DFT results

r2SCAN meta-GGA gives the AlSb(001)/PdBi$_{2}$ interface an interfacial energy of 0.52 J/m².
r2SCAN meta-GGA gives the Si(100)/Ir$_{2}$Si interface, with interfacial Ge an interfacial energy of 0.09 J/m².
r2SCAN meta-GGA gives the AlP(001)/YAs interface an interfacial energy of 0.97 J/m².
r2SCAN meta-GGA predicts that the AlGaN$_{2}$(0001)/LaCu$_{2}$ interface has an interfacial energy of 0.52 J/m².
r2SCAN meta-GGA gives Ti5Sn3 on Ge(111) an interfacial energy of 0.28 J/m².
r2SCAN meta-GGA predicts that the GaN(10$\bar{1}$0)/La$_{2}$Sn$_{5}$ interface has an interfacial energy of 1.06 J/m².
r2SCAN meta-GGA predicts that the AlSb(110)/ZrIr$_{3}$ interface has an interfacial energy of 0.51 J/m².
r2SCAN meta-GGA predicts that the ZnO(0001)/HfIr$_{3}$ interface has an interfacial energy of -0.11 J/m².
r2SCAN meta-GGA gives PtTe on BP(001) an interfacial energy of 0.39 J/m².
r2SCAN meta-GGA predicts that the Si(100)/Hf$_{2}$Si interface, with interfacial Sn has an interfacial energy of 1.16 J/m².
r2SCAN meta-GGA predicts that HfSi on Ga2AsP(110) has an interfacial energy of 0.61 J/m².
r2SCAN meta-GGA gives the GaP(110)/ScIr$_{2}$ interface an interfacial energy of 0.22 J/m².